| compound | system | theory | remark | result |
|---|---|---|---|---|
| amorphous In-Ga-Zn oxide (In:Ga:Zn = 5:1:6) | In atom (neighbours O at 2.05, 2.13, 2.14, 2.18 and 2.19 Å; nearest metal Ga at 3.05 Å; 3.72 Å from the defect) at interstitial H (charge +1; as a hydroxyl; nearest metals Zn at 2.4 Å, Zn at 2.4 Å, In at 2.5 Å, Zn at 2.8 Å and In at 2.9 Å) | r2SCAN | such values missed their lab check, which had only other elements; a learned potential made the glass | ¹¹⁵In NQCC (C_Q) -125 MHz; asymmetry ηQ of the quadrupole coupling tensor 0.44 |
| amorphous InGaZnO4 with a low mass density of 5.53 g cm⁻³ | In atom (with a share of the trapped electrons; neighbours O at 2.08, 2.09 and 2.18 Å; nearest metal Ga at 2.60 Å; 2.91 Å from the defect) at interstitial H (charge -1; as a hydroxyl; nearest metals Zn at 2.3 Å, In at 2.6 Å, Zn at 2.9 Å, In at 2.9 Å and Ga at 2.9 Å) | LAK on r2SCAN geometries | such values missed their lab check, which had only other elements; a learned potential made the glass; metals trap two of the electrons, and in HSE06 such forms are almost never as stable as charge +1 | ¹¹⁵In NQCC (C_Q) -422 MHz; asymmetry ηQ of the quadrupole coupling tensor 0.34 |
| In-Ga-Zn oxide (amorphous, 3:1:1 metal atomic ratio) | In atom (bonded to 5 O at 2.09 to 2.24 Å), quenched, defect-free, sample ID 2 | LAK on r2SCAN geometries | such values missed their lab check, which had only other elements; a learned potential made the glass | ¹¹⁵In NQCC (C_Q) 262 MHz |
| In2O3 (amorphous) | In atom (bonded to 5 O at 2.06 to 2.25 Å), quenched, defect-free, sample ID 4 | HSE06 on r2SCAN geometries | such values missed their lab check, which had only other elements; a learned potential made the glass | ¹¹⁵In NQCC (C_Q) 278 MHz |
| amorphous ternary oxide containing indium and zinc in a mole ratio of 1 to 1 | In atom (bonded to 5 O at 2.13 to 2.22 Å), quenched, defect-free, sample ID 4 | LAK on r2SCAN geometries | such values missed their lab check, which had only other elements; a learned potential made the glass | ¹¹⁵In NQCC (C_Q) 241 MHz |
| amorphous ternary oxide containing indium and gallium in a mole ratio of 3 to 1 | In atom (bonded to 6 O; 2.78 Å from the defect) at interstitial H (charge -1; as a hydroxyl; nearest metals In at 2.6 Å, In at 2.7 Å, In at 2.8 Å, In at 2.9 Å and In at 3.1 Å) | HSE06 on r2SCAN geometries | such values missed their lab check, which had only other elements; a learned potential made the glass; it may ionize in a larger cell; metals trap two of the electrons, and in HSE06 such forms are almost never as stable as charge +1; the sign means little, as η is near 1 | ¹¹⁵In NQCC (C_Q) 137 MHz |
| amorphous In-Ga-Zn oxide (In:Ga:Zn = 2:2:1) | In atom (bonded to 5 O; to 6 O without the defect; 2.63 Å from the defect) at interstitial H (charge -1; as H on metal; nearest metals Zn at 1.6 Å, In at 2.3 Å, In at 2.6 Å, Ga at 3.4 Å and In at 3.6 Å) | HSE06 on r2SCAN geometries | such values missed their lab check, which had only other elements; a learned potential made the glass; usually not the lowest form at this charge | ¹¹⁵In NQCC (C_Q) 233 MHz |
| amorphous In-Ga-Zn oxide (In:Ga:Zn = 2:1:1) | In atom (bonded to 5 O; to 4 O without the defect; 3.88 Å from the defect) at interstitial H (charge -1; as H on metal; nearest metals In at 1.8 Å, Zn at 1.9 Å, Zn at 1.9 Å, Zn at 2.3 Å and Ga at 3.2 Å) | r2SCAN | such values missed their lab check, which had only other elements; a learned potential made the glass; usually not the lowest form at this charge | ¹¹⁵In NQCC (C_Q) 257 MHz; asymmetry ηQ of the quadrupole coupling tensor 0.43 |
| amorphous ternary oxide containing indium and gallium in a mole ratio of 1 to 2 | In atom (bonded to 5 O at 2.05 to 2.28 Å), quenched, defect-free, sample ID 1 | HSE06 on r2SCAN geometries | such values missed their lab check, which had only other elements; a learned potential made the glass | ¹¹⁵In NQCC (C_Q) -221 MHz |
| In-Ga-Zn oxide (amorphous, 4:1:1 metal atomic ratio) | In atom (bonded to 6 O; 3.70 Å from the defect) at interstitial H (charge -1; as H on metal; nearest metals In at 1.8 Å, Zn at 2.1 Å, In at 2.6 Å, Zn at 2.8 Å and In at 3.0 Å) | LAK on r2SCAN geometries | such values missed their lab check, which had only other elements; a learned potential made the glass; usually not the lowest form at this charge | ¹¹⁵In NQCC (C_Q) -179 MHz |
| In-Ga-Zn oxide (amorphous, 2:1:2 metal atomic ratio) | In atom (bonded to 5 O; 2.93 Å from the defect) at an O vacancy (charge 0; the missing O was bonded to 2 In and 2 Zn; nearest metals Zn at 1.8 Å, In at 1.9 Å, Zn at 2.2 Å, In at 2.5 Å and In at 2.9 Å) | HSE06 on r2SCAN geometries | such values missed their lab check, which had only other elements; a learned potential made the glass; it may ionize in a larger cell | ¹¹⁵In NQCC (C_Q) 101 MHz |
| In-Ga-Zn oxide (amorphous, 3:1:2 metal atomic ratio) | In atom (neighbours O at 2.08, 2.10, 2.20, 2.21, 2.26 and 2.38 Å; nearest metal Zn at 3.11 Å; 2.81 Å from the defect) at interstitial H (charge +1; as a hydroxyl; nearest metals Ga at 2.4 Å, In at 2.6 Å, In at 2.6 Å, Zn at 2.7 Å and In at 2.8 Å) | r2SCAN | such values missed their lab check, which had only other elements; a learned potential made the glass | ¹¹⁵In NQCC (C_Q) 213 MHz; asymmetry ηQ of the quadrupole coupling tensor 0.27 |
| amorphous ternary oxide containing indium and zinc in a mole ratio of 1 to 2 | In atom (bonded to 6 O; 3.31 Å from the defect) at an O vacancy (charge +2; the missing O was bonded to 4 In; nearest metals In at 2.4 Å, In at 2.4 Å, In at 2.5 Å, In at 2.7 Å and Zn at 3.0 Å) | HSE06 on r2SCAN geometries | such values missed their lab check, which had only other elements; a learned potential made the glass; the structure isn't a minimum in HSE06 | ¹¹⁵In NQCC (C_Q) 168 MHz |
| amorphous In-Zn oxide (In:Zn = 1:5) | In atom (with a share of the trapped electrons; neighbours O at 2.19, 2.22, 2.26 and 2.26 Å; nearest metal Zn at 2.78 Å; 1.53 Å from the defect) at an O vacancy (charge 0; the missing O was bonded to 3 In and 2 Zn; nearest metals In at 1.5 Å, Zn at 2.2 Å, Zn at 2.3 Å, In at 2.6 Å and In at 2.6 Å) | r2SCAN | such values missed their lab check, which had only other elements; a learned potential made the glass; the sign means little, as η is near 1 | ¹¹⁵In NQCC (C_Q) 84 MHz; asymmetry ηQ of the quadrupole coupling tensor 0.96 |
| In-Ga-Zn oxide (amorphous, 1:1:2 metal atomic ratio) | In atom (bonded to 6 O; 3.49 Å from the defect) at an O vacancy (charge +2; the missing O was bonded to 2 Ga and 1 Zn; nearest metals Ga at 1.7 Å, Zn at 1.9 Å, Ga at 1.9 Å, Zn at 3.3 Å and In at 3.3 Å) | HSE06 on r2SCAN geometries | such values missed their lab check, which had only other elements; a learned potential made the glass; the structure isn't a minimum in HSE06; includes a lasting rearrangement of the glass | ¹¹⁵In NQCC (C_Q) 142 MHz |
| In-Ga-Zn oxide (amorphous, 2:1:3 metal atomic ratio) | In atom (bonded to 5 O; 2.99 Å from the defect) at an O vacancy (charge +2; the missing O was bonded to 2 In and 2 Zn; nearest metals Zn at 2.5 Å, Zn at 2.5 Å, In at 2.5 Å, In at 3.0 Å and Zn at 3.1 Å) | r2SCAN | such values missed their lab check, which had only other elements; a learned potential made the glass | ¹¹⁵In NQCC (C_Q) 316 MHz; asymmetry ηQ of the quadrupole coupling tensor 0.63 |